half-Heusler NbFeBi [F-43m] by r2SCAN+rVV10 → me* 0.35 m0
Mo2S3Te [No. 44], at 2 GPa by vdW-DF-cx (remark: doubtful) → me* 0.65 m0
Al2AsSb [No. 160] by PBE+D3(BJ) → me* 0.10 m0
Al2BiLaO6 [No. 121] by revTPSS → me* 0.28 m0
ZrSiC2 [No. 160] by LDA → me* 0.47 m0
TaPb2AlO6 [No. 38] by r2SCAN+rVV10 (remark: doubtful) → me* 0.47 m0
Sb2Te3 [Pnma], +3% biaxial strain in the (100) plane, other dimensions held by LDA (remark: doubtful) → me* 0.22 m0
Sc2Se3 [No. 166] by LDA → me* 0.48 m0
SrBiO3 [P21/c], +4.5% biaxial strain in the (001) plane, other dimensions held by PBEsol → me* 0.42 m0
AlBaAsO3F2 [No. 190] by PBE+D4 → me* 1.70 m0
NbTaLi2O6 [No. 146], -0.8% uniaxial strain along [0001] by PBEsol (remark: doubtful) → me* 1.34 m0
Mn2OS [No. 166] by PBE → me* 0.34 m0
AlIn2Sc2N5 [No. 44] by PBE → me* 0.18 m0
beta-Ge3N4, -2% uniaxial strain along [0001] by PBE → me* 0.24 m0
SnHf2SiO8 [No. 119], +1.5% biaxial strain in the (001) plane by LDA → me* 0.58 m0
CdPbSb4O12 [No. 162] by vdW-DF-C09 → me* 0.31 m0